{"formula": "BaSr2P2O8", "sg": "R-3m, rhombohedral", "xc": "DFT (r2SCAN)", "ε_inf": 3.02, "phonon contribution to the static permittivity": 9.48, "refractive index": 1.74, "birefringence": 0.002, "normal-incidence reflectance below the band gap": 0.073, "clamped-ion polarisability [Å³ per formula unit]": 16.7}
{"formula": "Mo2TiSr3O9", "sg": "C2, monoclinic", "xc": "hybrid DFT (HSE06)", "ε_inf": 8.11, "refractive index": 2.85, "birefringence": 0.580, "normal-incidence reflectance below the band gap": 0.231, "clamped-ion polarisability [Å³ per formula unit]": 31.8}
{"formula": "Cu2K3O4", "sg": "Cmcm, orthorhombic", "xc": "hybrid DFT (HSE06)", "ε_inf": 3.33, "refractive index": 1.82, "birefringence": 0.460, "normal-incidence reflectance below the band gap": 0.085, "clamped-ion polarisability [Å³ per formula unit]": 15.4}
{"formula": "RbAuI4O12", "sg": "C2, monoclinic", "xc": "hybrid DFT (HSE06)", "ε_inf": 3.68, "refractive index": 1.92, "birefringence": 0.279, "normal-incidence reflectance below the band gap": 0.099, "clamped-ion polarisability [Å³ per formula unit]": 33.9}
{"formula": "CuAgS", "sg": "Cmcm, orthorhombic", "xc": "DFT (r2SCAN)", "ε_inf": 9.98, "phonon contribution to the static permittivity": 2.76, "refractive index": 3.16, "birefringence": 0.422, "normal-incidence reflectance below the band gap": 0.270, "clamped-ion polarisability [Å³ per formula unit]": 9.84}
{"formula": "SnTe3O8", "sg": "Ia-3, cubic", "xc": "DFT (r2SCAN)", "ε_inf": 4.24, "phonon contribution to the static permittivity": 60.2, "refractive index": 2.06, "birefringence": 0.000, "normal-incidence reflectance below the band gap": 0.120, "clamped-ion polarisability [Å³ per formula unit]": 22.1}
{"formula": "CrAuGeSe3", "sg": "Cmcm, orthorhombic", "xc": "hybrid DFT (HSE06)", "ε_inf": 14.9, "refractive index": 3.87, "birefringence": 0.351, "normal-incidence reflectance below the band gap": 0.347, "clamped-ion polarisability [Å³ per formula unit]": 25.4}
{"formula": "Mn2SrBaO5", "sg": "P4/mmm, tetragonal", "xc": "r2SCAN+U and HSE06", "ε_inf": 4.92, "phonon contribution to the static permittivity": 12.7, "refractive index": 2.22, "birefringence": 0.174, "normal-incidence reflectance below the band gap": 0.143, "clamped-ion polarisability [Å³ per formula unit]": 16.0}
{"formula": "NiBiLaBaO6", "sg": "P1, triclinic", "xc": "r2SCAN+U and HSE06", "ε_inf": 4.98, "phonon contribution to the static permittivity": 13.6, "refractive index": 2.23, "birefringence": 0.060, "normal-incidence reflectance below the band gap": 0.145, "clamped-ion polarisability [Å³ per formula unit]": 18.8}
{"formula": "GaYSr2S5", "sg": "Cmc2_1, orthorhombic", "xc": "hybrid DFT (HSE06)", "ε_inf": 4.97, "refractive index": 2.23, "birefringence": 0.080, "normal-incidence reflectance below the band gap": 0.145, "clamped-ion polarisability [Å³ per formula unit]": 29.4}
{"formula": "V2PdBaO8", "sg": "P-3, trigonal", "xc": "DFT (r2SCAN)", "ε_inf": 5.25, "phonon contribution to the static permittivity": 6.34, "refractive index": 2.29, "birefringence": 0.269, "normal-incidence reflectance below the band gap": 0.154, "clamped-ion polarisability [Å³ per formula unit]": 23.8}
{"formula": "Mg2MnMoO6", "sg": "P1", "xc": "hybrid DFT (HSE06)", "ε_inf": 5.98, "refractive index": 2.45, "birefringence": 0.438, "normal-incidence reflectance below the band gap": 0.176, "clamped-ion polarisability [Å³ per formula unit]": 15.7}
{"formula": "SnZn2GeAs4", "sg": "I-4, tetragonal", "xc": "DFT (r2SCAN)", "ε_inf": 13.7, "phonon contribution to the static permittivity": 1.93, "refractive index": 3.70, "birefringence": 0.034, "normal-incidence reflectance below the band gap": 0.330, "clamped-ion polarisability [Å³ per formula unit]": 36.9}
{"formula": "CrAl3S6", "sg": "R3, rhombohedral", "xc": "hybrid DFT (HSE06)", "ε_inf": 6.55, "refractive index": 2.56, "birefringence": 0.149, "normal-incidence reflectance below the band gap": 0.192, "clamped-ion polarisability [Å³ per formula unit]": 27.4}
{"formula": "V3O5F", "sg": "Pmn2_1, orthorhombic", "xc": "hybrid DFT (HSE06)", "ε_inf": 6.71, "refractive index": 2.59, "birefringence": 0.159, "normal-incidence reflectance below the band gap": 0.196, "clamped-ion polarisability [Å³ per formula unit]": 14.4}
{"formula": "Sr2SnO4", "sg": "Cmce", "xc": "DFT (r2SCAN)", "ε_inf": 3.64, "phonon contribution to the static permittivity": 14.2, "refractive index": 1.91, "birefringence": 0.018, "normal-incidence reflectance below the band gap": 0.097, "clamped-ion polarisability [Å³ per formula unit]": 11.6}
{"formula": "1:2 ordered perovskite Ta2MgBa3O9", "xc": "hybrid DFT (HSE06)", "ε_inf": 4.06, "refractive index": 2.02, "birefringence": 0.020, "normal-incidence reflectance below the band gap": 0.113, "clamped-ion polarisability [Å³ per formula unit]": 24.8}
{"formula": "Ti2GdO5", "sg": "Pbam, orthorhombic", "xc": "hybrid DFT (HSE06)", "ε_inf": 4.95, "refractive index": 2.23, "birefringence": 0.056, "normal-incidence reflectance below the band gap": 0.144, "clamped-ion polarisability [Å³ per formula unit]": 13.0}
{"formula": "C6H12FeN8O8", "sg": "P-1, triclinic", "xc": "hybrid DFT (HSE06)", "ε_inf": 3.06, "refractive index": 1.75, "birefringence": 0.500, "normal-incidence reflectance below the band gap": 0.074, "clamped-ion polarisability [Å³ per formula unit]": 31.8}
{"formula": "Al3Sr3Ge2SbO14", "sg": "P321, trigonal", "xc": "DFT (r2SCAN)", "ε_inf": 3.06, "phonon contribution to the static permittivity": 7.46, "refractive index": 1.75, "birefringence": 0.011, "normal-incidence reflectance below the band gap": 0.074, "clamped-ion polarisability [Å³ per formula unit]": 29.3}
{"formula": "TaLaBa2O6", "sg": "R-3, rhombohedral", "xc": "hybrid DFT (HSE06)", "ε_inf": 4.07, "refractive index": 2.02, "birefringence": 0.022, "normal-incidence reflectance below the band gap": 0.114, "clamped-ion polarisability [Å³ per formula unit]": 19.6}
{"formula": "PdLi2P2O7", "sg": "Imma, orthorhombic", "xc": "DFT (r2SCAN)", "ε_inf": 2.87, "phonon contribution to the static permittivity": 2.01, "refractive index": 1.69, "birefringence": 0.032, "normal-incidence reflectance below the band gap": 0.066, "clamped-ion polarisability [Å³ per formula unit]": 13.7}
{"formula": "PtSeS", "sg": "P2_1/m, monoclinic", "xc": "hybrid DFT (HSE06)", "ε_inf": 15.1, "refractive index": 3.88, "birefringence": 1.148, "normal-incidence reflectance below the band gap": 0.348, "clamped-ion polarisability [Å³ per formula unit]": 11.9}
{"formula": "Cu2F5", "sg": "C2/c, monoclinic", "xc": "r2SCAN and HSE06", "ε_inf": 6.06, "phonon contribution to the static permittivity": 6.25, "refractive index": 2.46, "birefringence": 1.624, "normal-incidence reflectance below the band gap": 0.178, "clamped-ion polarisability [Å³ per formula unit]": 11.6}
{"formula": "Be2BaN2", "sg": "I4/mcm, tetragonal", "xc": "hybrid DFT (HSE06)", "ε_inf": 4.81, "refractive index": 2.19, "birefringence": 0.063, "normal-incidence reflectance below the band gap": 0.140, "clamped-ion polarisability [Å³ per formula unit]": 8.98}
{"formula": "BiBaSe2F", "sg": "P4/nmm, tetragonal", "xc": "hybrid DFT (HSE06)", "ε_inf": 12.4, "refractive index": 3.52, "birefringence": 1.648, "normal-incidence reflectance below the band gap": 0.311, "clamped-ion polarisability [Å³ per formula unit]": 25.3}
{"formula": "BaGeOF4", "sg": "Pbcm, orthorhombic", "xc": "DFT (r2SCAN)", "ε_inf": 2.55, "phonon contribution to the static permittivity": 7.07, "refractive index": 1.60, "birefringence": 0.032, "normal-incidence reflectance below the band gap": 0.053, "clamped-ion polarisability [Å³ per formula unit]": 7.67}
{"formula": "NiAs-type MnSe", "sg": "P6_3/mmc, hexagonal", "xc": "r2SCAN and HSE06", "ε_inf": 8.47, "phonon contribution to the static permittivity": 13.2, "refractive index": 2.91, "birefringence": 0.028, "normal-incidence reflectance below the band gap": 0.239, "clamped-ion polarisability [Å³ per formula unit]": 6.72, "expt.": "MnSe (Fm-3m): refractive index 3.12 (at 589 nm); MnSe (α, Fm-3m): electronic permittivity 8 (between 0.1 and 1.0 eV, infrared reflectivity dispersion analysis)"}
{"formula": "pseudobrookite-type TiSc2O5", "xc": "hybrid DFT (HSE06)", "ε_inf": 4.07, "refractive index": 2.02, "birefringence": 0.061, "normal-incidence reflectance below the band gap": 0.114, "clamped-ion polarisability [Å³ per formula unit]": 12.1}
{"formula": "Li6WN4", "sg": "P42/nmc", "xc": "hybrid DFT (HSE06)", "ε_inf": 4.38, "refractive index": 2.09, "birefringence": 0.140, "normal-incidence reflectance below the band gap": 0.125, "clamped-ion polarisability [Å³ per formula unit]": 13.6}
{"formula": "YCa2SbO6", "sg": "Pc, monoclinic", "xc": "hybrid DFT (HSE06)", "ε_inf": 3.52, "refractive index": 1.88, "birefringence": 0.032, "normal-incidence reflectance below the band gap": 0.093, "clamped-ion polarisability [Å³ per formula unit]": 14.2}
{"formula": "Mg6HfS8", "sg": "Fm-3m", "xc": "hybrid DFT (HSE06)", "ε_inf": 5.16, "refractive index": 2.27, "birefringence": 0.000, "normal-incidence reflectance below the band gap": 0.151, "clamped-ion polarisability [Å³ per formula unit]": 39.3}